Computed values

HSE06 ΔSCF on r²SCAN+rVV10 geometries run on SiO2(101) (α-cristobalite, single SiOH: 4.9 nm⁻²), C atom (in C4H12NO3Si; bonded to 3 H and N; one of 2 alike) of the adsorbed product of the step O-SiMe2(NMe2)* + O3 → O-SiMe(NMe2)(CH2-OOOH)* (earlier: SiMe2(NMe2)2 binds at O-H and loses NMe2 as HNMe2), adsorbate coverage of 0.61 per nm² (remark: not checked against measurements; the product may have lower forms) finished: C 1s core-level shift with respect to C bound to 3 H and N in gaseous bis(dimethylamino)dimethylsilane = 0.20 eV